When neutral v<sub>Se</sub> (next to 1 Sn and 2 Ta) in S<sub>4</sub>Se<sub>4</sub>Sn<sub>3</sub>Ta (P2/m) (24-atom cell, chemical potentials of the pure elements) is calculated with MACE-MPA-0 (machine-learned potential) (remark: doubtful: it includes the strain energy of another functional's geometry), the E<sub>f</sub> is 1.0 eV. When a neutral Mo vacancy in Mo4Cr5 (I4/mmm) (27-atom cell, Mo-rich) is calculated with PET-MAD-S 1.6 (machine-learned potential), the E<sub>f</sub> is 2.8 eV. When a neutral Ge-on-Ga antisite in PtGaGe (F-43m) (24-atom cell, from the pure elements) is calculated with r²SCAN, the E<sub>f</sub> is 0.5 eV. When neutral v<sub>Cu</sub> (next to 8 Al and 3 Cu) in Al<sub>9</sub>Cu<sub>4</sub>Ni<sub>2</sub> (P-3m1) (45-atom cell, chemical potentials of the pure elements) is calculated with MACE-MPA-0 (machine-learned potential), the E<sub>f</sub> is 0.7 eV. We ran r²SCAN on neutral v<sub>Cu</sub> (site 1 of 3) in Cu<sub>5</sub>Ge (C2/m) (supercell of 36 atoms, under copper-rich conditions) and found that its E<sub>f</sub> is 0.9 eV. We ran vdW-DF-C09 on a neutral Cl vacancy in InSbCl6 (P312) (24-atom cell, from the pure elements) (remark: doubtful: it includes the strain energy of another functional's geometry) and found that its E<sub>f</sub> is 2.9 eV. When neutral v<sub>Fe</sub> in FeSiTi (P-62m) (27-atom cell, chemical potentials of the pure elements) is calculated with r²SCAN, the E<sub>f</sub> is 1.6 eV. When neutral v<sub>W</sub> (site 1 of 2) in S<sub>8</sub>TaW<sub>3</sub> (Imm2) (24-atom cell, chemical potentials of the pure elements) is calculated with r²SCAN (remark: doubtful: it includes the strain energy of another functional's geometry), the E<sub>f</sub> is 6.1 eV. We ran r2SCAN+SOC on neutral Ga<sub>S</sub> in BaCu<sub>2</sub>GaS<sub>4</sub> (I-42m) (32-atom cell, chemical potentials of the pure elements) (remark: doubtful: it includes the strain energy of another functional's geometry) and found that its E<sub>f</sub> is 1.9 eV. When a neutral Ba-on-Rh antisite (5-fold site) in BaRh6Ge4 (P-6m2) (33-atom cell, from the pure elements) is calculated with r2SCAN+SOC (remark: doubtful: it includes the strain energy of another functional's geometry), the E<sub>f</sub> is 4.5 eV. When neutral C<sub>Ge</sub> (site 1 of 2) in C<sub>3</sub>Ge<sub>2</sub>Si<sub>4</sub>Sn (P3m1) (30-atom cell, chemical potentials of the pure elements) is calculated with rev-vdW-DF2 (remark: doubtful: it includes the strain energy of another functional's geometry), the E<sub>f</sub> is -1.4 eV. We ran N12 on neutral Mo<sub>Ir</sub> (site 1 of 2) in IrMo<sub>3</sub>PtRu (Amm2) (36-atom cell, chemical potentials of the pure elements) (remark: doubtful: it includes the strain energy of another functional's geometry) and found that its E<sub>f</sub> is 0.7 eV. We ran PET-OMAD-S (machine-learned potential) on a neutral Zr vacancy (next to 2 Ge and 2 P) in Zr4GeP2 (P21/m) (28-atom cell, from the pure elements) and found that its E<sub>f</sub> is 3.2 eV. We ran r²SCAN on neutral v<sub>Cu</sub> in CaCuO<sub>4</sub>Pt (Imma) (28-atom cell, chemical potentials of the pure elements) and found that its E<sub>f</sub> is 2.1 eV. We ran r²SCAN on neutral As<sub>Sb</sub> (site 1 of 4) in As<sub>2</sub>GaIn<sub>5</sub>Sb<sub>4</sub> (Pm) (24-atom cell, chemical potentials of the pure elements) (remark: doubtful: it includes the strain energy of another functional's geometry) and found that its E<sub>f</sub> is -0.2 eV. When neutral Ir<sub>Te</sub> in IrTe<sub>2</sub>Zr<sub>6</sub> (P31m) (27-atom cell, chemical potentials of the pure elements) is calculated with SevenNet-l3i5 (machine-learned potential), the E<sub>f</sub> is 0.1 eV. We ran r²SCAN on neutral v<sub>Co</sub> in CoLaNaO<sub>6</sub>W (P2<sub>1</sub>/m) (40-atom cell, chemical potentials of the pure elements) and found that its E<sub>f</sub> is 2.8 eV. When neutral v<sub>Pd</sub> in Al<sub>5</sub>BaPd<sub>2</sub> (Immm) (32-atom cell, chemical potentials of the pure elements) is calculated with GGA-PBEsol, the E<sub>f</sub> is 2.7 eV. We ran r²SCAN on neutral v<sub>Zn</sub> (site 3 of 4) in Be<sub>2</sub>SeTe<sub>5</sub>Zn<sub>4</sub> (Cm) (36-atom cell, chemical potentials of the pure elements) and found that its E<sub>f</sub> is 2.3 eV. We ran r2SCAN+rVV10 on neutral Cu<sub>i</sub> in AlCrF<sub>6</sub> (R-3) (32-atom cell, chemical potentials of the pure elements) and found that its E<sub>f</sub> is 3.8 eV. We ran HSE on a neutral Mg vacancy in Mg2ZnGa9 (P4/mmm) (24-atom cell, from the pure elements) (remark: doubtful: it includes the strain energy of another functional's geometry) and found that its E<sub>f</sub> is 0.5 eV. We ran HSE on neutral v<sub>Co</sub> in CoCrMgS<sub>4</sub> (Imma) (28-atom cell, chemical potentials of the pure elements) (remark: doubtful: it includes the strain energy of another functional's geometry) and found that its E<sub>f</sub> is 5.3 eV. We ran GGA-PBEsol on neutral v<sub>Te</sub> (site 1 of 6) in Cd<sub>2</sub>HgTe<sub>3</sub> (Cm) (36-atom cell, chemical potentials of the pure elements) and found that its E<sub>f</sub> is 2.4 eV. When neutral P<sub>Ti</sub> in P<sub>3</sub>Ti<sub>4</sub> (I-43d) (supercell of 28 atoms, under phosphorus-rich conditions) is calculated with vdW-DF-C09 (remark: doubtful: it includes the strain energy of another functional's geometry), the E<sub>f</sub> is 0.6 eV. We ran SCAN+rVV10 on neutral S<sub>i</sub> in H<sub>8</sub>CdC<sub>4</sub>N<sub>6</sub>S<sub>4</sub> (P-1) (46-atom cell, chemical potentials of the pure elements) (remark: doubtful: it includes the strain energy of another functional's geometry) and found that its E<sub>f</sub> is 1.3 eV. When neutral Va<sub>Pt</sub> (site 1 of 5) in Pt<sub>14</sub>VZn (P4/mmm) (32-atom cell, chemical potentials of the pure elements) is calculated with r2SCAN+D3(BJ)-ATM, the E<sub>f</sub> is 0.6 eV. When a neutral Te-on-Mn antisite in MnTe2 (Cmcm) (24-atom cell, Mn-rich) is calculated with HSE (remark: doubtful: it includes the strain energy of another functional's geometry), the E<sub>f</sub> is 2.6 eV. When neutral Ge<sub>Pd</sub> (site 2 of 5) in Ag<sub>3</sub>GePd<sub>12</sub> (P4/mmm) (32-atom cell, chemical potentials of the pure elements) is calculated with r²SCAN, the E<sub>f</sub> is -0.6 eV. We ran GGA-PBEsol on a neutral Rb vacancy in RbMg4Sb3 (R-3m) (32-atom cell, from the pure elements) and found that its E<sub>f</sub> is 2.4 eV. We ran r²SCAN on neutral v<sub>Rh</sub> (4-fold site) in AgRh<sub>5</sub>Se<sub>8</sub> (I-4m2) (28-atom cell, chemical potentials of the pure elements) and found that its E<sub>f</sub> is 0.6 eV. We ran r²SCAN on neutral v<sub>S</sub> (3-fold site) in Cd<sub>5</sub>PbS<sub>2</sub>Se<sub>4</sub> (Cm) (36-atom cell, chemical potentials of the pure elements) and found that its E<sub>f</sub> is 2.5 eV. When neutral H<sub>i</sub> in NiPt<sub>14</sub>V (P4/mmm) (32-atom cell, chemical potentials of the pure elements) is calculated with BLYP (remark: doubtful: it includes the strain energy of another functional's geometry), the E<sub>f</sub> is 1.1 eV.